Calculated properties

At the PBEsol+DMFT level, Co7Al (Fm-3m) shows a largest local d moment surviving at long times in the paramagnet of 0.576 Bohr magnetons, a largest instantaneous d-shell moment m_inst of 1.597 Bohr magnetons and a mass enhancement factor of 1.866.

According to PBEsol+DMFT, TaMnNiRh (I-4m2) (uniaxial strain ∥ [001]: +0.75%) has a largest local d moment surviving at long times in the paramagnet of 2.518 Bohr magnetons and a largest instantaneous d-shell moment m_inst of 2.962 Bohr magnetons.